| crystal | case | functional | remark | result |
|---|---|---|---|---|
| gaseous IrBr(CO)2 | name: bromodicarbonyliridium | G0W0@ωB97X-D3(BJ)//ωB97X-D3(BJ) | not checked against measurements | E_B of occupied level 13 (numbered from the HOMO, degenerate levels grouped) 24.0 eV; E_B of occupied level 14 (numbered from the HOMO, degenerate levels grouped) 35.4 eV |
| gaseous GeF(NH2)2 | name: diamidofluorogermanium | G0W0@ωB97X-D3(BJ)//ωB97X-D3(BJ) | not checked against measurements | E_B of occupied level 13 (numbered from the HOMO, degenerate levels grouped) 18.1 eV; E_B of occupied level 14 (numbered from the HOMO, degenerate levels grouped) 26.8 eV; E_B of occupied level 15 (numbered from the HOMO, degenerate levels grouped) 27.4 eV; E_B of occupied level 16 (numbered from the HOMO, degenerate levels grouped) 35.2 eV |
| gaseous Ru(PhEt) | name: (ethylbenzene)ruthenium | G0W0@ωB97X-D3(BJ)//ωB97X-D3(BJ) | not checked against measurements | E_B of occupied level 13 (numbered from the HOMO, degenerate levels grouped) 12.6 eV; E_B of occupied level 14 (numbered from the HOMO, degenerate levels grouped) 13.1 eV; E_B of occupied level 15 (numbered from the HOMO, degenerate levels grouped) 13.6 eV; E_B of occupied level 16 (numbered from the HOMO, degenerate levels grouped) 14.3 eV; E_B of occupied level 17 (numbered from the HOMO, degenerate levels grouped) 14.7 eV; E_B of occupied level 18 (numbered from the HOMO, degenerate levels grouped) 14.9 eV |
| gaseous Mo(OMe)4 | name: tetramethoxomolybdenum | G0W0@ωB97X-D3(BJ)//ωB97X-D3(BJ) | not checked against measurements; a ground state's spin is unsure | E_B of occupied level 13 (numbered from the HOMO, degenerate levels grouped) 16.2 eV; E_B of occupied level 14 (numbered from the HOMO, degenerate levels grouped) 21.9 eV; E_B of occupied level 15 (numbered from the HOMO, degenerate levels grouped) 30.1 eV |
| gaseous Co(SiH3)(CO) | name: carbonyl(silyl)cobalt | G0W0@ωB97X-D3(BJ)//ωB97X-D3(BJ) | not checked against measurements | E_B of occupied level 13 (numbered from the HOMO, degenerate levels grouped) 16.8 eV; E_B of occupied level 14 (numbered from the HOMO, degenerate levels grouped) 17.2 eV; E_B of occupied level 15 (numbered from the HOMO, degenerate levels grouped) 20.2 eV; E_B of occupied level 16 (numbered from the HOMO, degenerate levels grouped) 36.3 eV |
| gaseous NiCpF | name: (cyclopentadienyl)fluoronickel | G0W0@ωB97X-D3(BJ)//ωB97X-D3(BJ) | not checked against measurements | E_B of occupied level 13 (numbered from the HOMO, degenerate levels grouped) 14.0 eV; E_B of occupied level 14 (numbered from the HOMO, degenerate levels grouped) 14.6 eV; E_B of occupied level 15 (numbered from the HOMO, degenerate levels grouped) 14.6 eV; E_B of occupied level 16 (numbered from the HOMO, degenerate levels grouped) 14.7 eV; E_B of occupied level 17 (numbered from the HOMO, degenerate levels grouped) 14.9 eV; E_B of occupied level 18 (numbered from the HOMO, degenerate levels grouped) 18.4 eV |
| gaseous Si(OSiH3) | name: (siloxo)silicon | G0W0@ωB97X-D3(BJ)//ωB97X-D3(BJ) | not checked against measurements | E_B of occupied level 13 (numbered from the HOMO, degenerate levels grouped) 31.2 eV |
| gaseous Y(OH)(OiPr)2 | name: hydroxodiisopropoxoyttrium | G0W0@ωB97X-D3(BJ)//ωB97X-D3(BJ) | not checked against measurements | E_B of occupied level 13 (numbered from the HOMO, degenerate levels grouped) 22.2 eV; E_B of occupied level 14 (numbered from the HOMO, degenerate levels grouped) 23.9 eV; E_B of occupied level 15 (numbered from the HOMO, degenerate levels grouped) 28.4 eV; E_B of occupied level 16 (numbered from the HOMO, degenerate levels grouped) 28.7 eV; E_B of occupied level 17 (numbered from the HOMO, degenerate levels grouped) 29.3 eV; E_B of occupied level 18 (numbered from the HOMO, degenerate levels grouped) 32.3 eV |
| gaseous MoO2I | name: iododioxomolybdenum | G0W0@ωB97X-D3(BJ)//ωB97X-D3(BJ) | not checked against measurements | E_B of occupied level 13 (numbered from the HOMO, degenerate levels grouped) 28.6 eV |
| gaseous Ti(vinyl)(NMe2)3 | name: tris(dimethylamido)(vinyl)titanium | G0W0@ωB97X-D3(BJ)//ωB97X-D3(BJ) | not checked against measurements | E_B of occupied level 13 (numbered from the HOMO, degenerate levels grouped) 15.9 eV; E_B of occupied level 14 (numbered from the HOMO, degenerate levels grouped) 17.7 eV; E_B of occupied level 15 (numbered from the HOMO, degenerate levels grouped) 19.7 eV; E_B of occupied level 16 (numbered from the HOMO, degenerate levels grouped) 22.8 eV; E_B of occupied level 17 (numbered from the HOMO, degenerate levels grouped) 27.0 eV |
| gaseous Ir(NMe2)3 | name: tris(dimethylamido)iridium | G0W0@ωB97X-D3(BJ)//ωB97X-D3(BJ) | not checked against measurements | E_B of occupied level 13 (numbered from the HOMO, degenerate levels grouped) 22.5 eV; E_B of occupied level 14 (numbered from the HOMO, degenerate levels grouped) 27.1 eV |
| gaseous RuCpH | name: (cyclopentadienyl)hydridoruthenium | G0W0@ωB97X-D3(BJ)//ωB97X-D3(BJ) | not checked against measurements | E_B of occupied level 13 (numbered from the HOMO, degenerate levels grouped) 27.3 eV |
| gaseous TaF5(NHMe2) | name: (dimethylamine)pentafluorotantalum | G0W0@ωB97X-D3(BJ)//ωB97X-D3(BJ) | not checked against measurements | E_B of occupied level 13 (numbered from the HOMO, degenerate levels grouped) 17.0 eV; E_B of occupied level 14 (numbered from the HOMO, degenerate levels grouped) 17.6 eV; E_B of occupied level 15 (numbered from the HOMO, degenerate levels grouped) 18.5 eV; E_B of occupied level 16 (numbered from the HOMO, degenerate levels grouped) 22.6 eV; E_B of occupied level 17 (numbered from the HOMO, degenerate levels grouped) 24.3 eV; E_B of occupied level 18 (numbered from the HOMO, degenerate levels grouped) 30.1 eV |
| gaseous PtI4 | name: platinum tetraiodide | G0W0@ωB97X-D3(BJ)//ωB97X-D3(BJ) | not checked against measurements | E_B of occupied level 13 (numbered from the HOMO, degenerate levels grouped) 11.9 eV; E_B of occupied level 14 (numbered from the HOMO, degenerate levels grouped) 13.1 eV; E_B of occupied level 15 (numbered from the HOMO, degenerate levels grouped) 13.2 eV; E_B of occupied level 16 (numbered from the HOMO, degenerate levels grouped) 13.2 eV; E_B of occupied level 17 (numbered from the HOMO, degenerate levels grouped) 13.5 eV; E_B of occupied level 18 (numbered from the HOMO, degenerate levels grouped) 13.6 eV |
| gaseous Ru(C6H6) | name: (benzene)ruthenium | G0W0@ωB97X-D3(BJ)//ωB97X-D3(BJ) | not checked against measurements | E_B of occupied level 13 (numbered from the HOMO, degenerate levels grouped) 17.4 eV; E_B of occupied level 14 (numbered from the HOMO, degenerate levels grouped) 19.6 eV; E_B of occupied level 15 (numbered from the HOMO, degenerate levels grouped) 23.6 eV; E_B of occupied level 16 (numbered from the HOMO, degenerate levels grouped) 26.3 eV |
| gaseous RhCp(CO)(CNMe) | name: carbonyl(cyclopentadienyl)(methyl isocyanide)rhodium | G0W0@ωB97X-D3(BJ)//ωB97X-D3(BJ) | not checked against measurements | E_B of occupied level 13 (numbered from the HOMO, degenerate levels grouped) 15.0 eV; E_B of occupied level 14 (numbered from the HOMO, degenerate levels grouped) 16.4 eV; E_B of occupied level 15 (numbered from the HOMO, degenerate levels grouped) 17.3 eV; E_B of occupied level 16 (numbered from the HOMO, degenerate levels grouped) 17.8 eV; E_B of occupied level 17 (numbered from the HOMO, degenerate levels grouped) 18.0 eV; E_B of occupied level 18 (numbered from the HOMO, degenerate levels grouped) 18.6 eV |
| gaseous IrCp(CO)(NCMe) | name: (acetonitrile)(carbonyl)(cyclopentadienyl)iridium | G0W0@ωB97X-D3(BJ)//ωB97X-D3(BJ) | not checked against measurements | E_B of occupied level 13 (numbered from the HOMO, degenerate levels grouped) 15.1 eV; E_B of occupied level 14 (numbered from the HOMO, degenerate levels grouped) 15.4 eV; E_B of occupied level 15 (numbered from the HOMO, degenerate levels grouped) 15.9 eV; E_B of occupied level 16 (numbered from the HOMO, degenerate levels grouped) 16.7 eV; E_B of occupied level 17 (numbered from the HOMO, degenerate levels grouped) 18.1 eV; E_B of occupied level 18 (numbered from the HOMO, degenerate levels grouped) 18.4 eV |
| gaseous InEtCl | name: chloro(ethyl)indium | G0W0@ωB97X-D3(BJ)//ωB97X-D3(BJ) | not checked against measurements | E_B of occupied level 13 (numbered from the HOMO, degenerate levels grouped) 24.2 eV; E_B of occupied level 14 (numbered from the HOMO, degenerate levels grouped) 24.7 eV; E_B of occupied level 15 (numbered from the HOMO, degenerate levels grouped) 24.7 eV; E_B of occupied level 16 (numbered from the HOMO, degenerate levels grouped) 24.8 eV |
| gaseous PtMe(cod) | name: (1,5-cyclooctadiene)(methyl)platinum | G0W0@ωB97X-D3(BJ)//ωB97X-D3(BJ) | not checked against measurements | E_B of occupied level 13 (numbered from the HOMO, degenerate levels grouped) 12.8 eV; E_B of occupied level 14 (numbered from the HOMO, degenerate levels grouped) 12.9 eV; E_B of occupied level 15 (numbered from the HOMO, degenerate levels grouped) 13.3 eV; E_B of occupied level 16 (numbered from the HOMO, degenerate levels grouped) 14.4 eV; E_B of occupied level 17 (numbered from the HOMO, degenerate levels grouped) 14.7 eV; E_B of occupied level 18 (numbered from the HOMO, degenerate levels grouped) 15.1 eV |
| gaseous Sr(C5Me5) | name: (pentamethylcyclopentadienyl)strontium | G0W0@ωB97X-D3(BJ)//ωB97X-D3(BJ) | not checked against measurements | E_B of occupied level 13 (numbered from the HOMO, degenerate levels grouped) 19.6 eV; E_B of occupied level 14 (numbered from the HOMO, degenerate levels grouped) 22.6 eV; E_B of occupied level 15 (numbered from the HOMO, degenerate levels grouped) 23.9 eV; E_B of occupied level 16 (numbered from the HOMO, degenerate levels grouped) 26.2 eV |
| gaseous Cr(CO)5(NH3) | name: amminepentacarbonylchromium | G0W0@ωB97X-D3(BJ)//ωB97X-D3(BJ) | not checked against measurements | E_B of occupied level 13 (numbered from the HOMO, degenerate levels grouped) 18.5 eV; E_B of occupied level 14 (numbered from the HOMO, degenerate levels grouped) 19.1 eV; E_B of occupied level 15 (numbered from the HOMO, degenerate levels grouped) 29.3 eV; E_B of occupied level 16 (numbered from the HOMO, degenerate levels grouped) 33.5 eV; E_B of occupied level 17 (numbered from the HOMO, degenerate levels grouped) 34.3 eV |
| gaseous RhH(chd) | name: (1,3-cyclohexadiene)hydridorhodium | G0W0@ωB97X-D3(BJ)//ωB97X-D3(BJ) | not checked against measurements | E_B of occupied level 13 (numbered from the HOMO, degenerate levels grouped) 16.7 eV; E_B of occupied level 14 (numbered from the HOMO, degenerate levels grouped) 17.4 eV; E_B of occupied level 15 (numbered from the HOMO, degenerate levels grouped) 19.7 eV; E_B of occupied level 16 (numbered from the HOMO, degenerate levels grouped) 20.3 eV; E_B of occupied level 17 (numbered from the HOMO, degenerate levels grouped) 23.8 eV; E_B of occupied level 18 (numbered from the HOMO, degenerate levels grouped) 26.4 eV |
| gaseous IrO3 | name: iridium trioxide | G0W0@ωB97X-D3(BJ)//ωB97X-D3(BJ) | not checked against measurements | E_B of occupied level 13 (numbered from the HOMO, degenerate levels grouped) 17.5 eV; E_B of occupied level 14 (numbered from the HOMO, degenerate levels grouped) 30.0 eV; E_B of occupied level 15 (numbered from the HOMO, degenerate levels grouped) 31.1 eV; E_B of occupied level 16 (numbered from the HOMO, degenerate levels grouped) 31.5 eV |
| gaseous MoO2Cl2(AsH3) | name: (arsine)dichlorodioxomolybdenum | G0W0@ωB97X-D3(BJ)//ωB97X-D3(BJ) | not checked against measurements | E_B of occupied level 13 (numbered from the HOMO, degenerate levels grouped) 14.7 eV; E_B of occupied level 14 (numbered from the HOMO, degenerate levels grouped) 15.1 eV; E_B of occupied level 15 (numbered from the HOMO, degenerate levels grouped) 21.8 eV; E_B of occupied level 16 (numbered from the HOMO, degenerate levels grouped) 24.9 eV; E_B of occupied level 17 (numbered from the HOMO, degenerate levels grouped) 28.6 eV |